Calculated properties

Cd2AsAt in I-42d | HSE | cell volume per atom: 35.5 Å³ per atom